Ge(111), with one H on each top Ge atom, etch step (*Ge)3GeH + HF(g) + H2O(g) → (*Ge)3GeF + H2(g) + H2O(g) (HF replacing H, with H2O as the proton's relay), 1.25 nm² cell / HSE06-D3(BJ)//r2SCAN+rVV10 (remark: not checked against measurements) / co-adsorption energy of both molecules before reaction (negative if bound) -0.63 eV / reaction energy (from the separated reactants to the separated products) -0.22 eV / reaction energy (from the separated reactants to the adsorbed products, before desorption) -0.59 eV / desorption energy of both gaseous products 0.36 eV
amorphous Si3N4 slab bearing 4.3 NH2 and 4.3 NH per square nanometer of surface, etch step (*N)3SiF + HF(g) + NH3(g) → (*N)2SiF2 + *NH + NH3(g) (HF breaking the Si-N back bond, with NH3 as the proton's relay), site: Si, initial bonds: F 1.60 Å, N 1.73 Å, N 1.76 Å, N 1.78 Å, bond broken: 1.73 Å, cell area: 1.16 nm² / r2SCAN+rVV10 (remark: not checked against measurements; one patch of a glass that a learned potential made; one site of one small amorphous model; the surface is metastable, as it has a lower form) / co-adsorption energy of both molecules before reaction (negative if bound) -1.57 eV / reaction energy (from the separated reactants to the separated products, at the best site found) -2.08 eV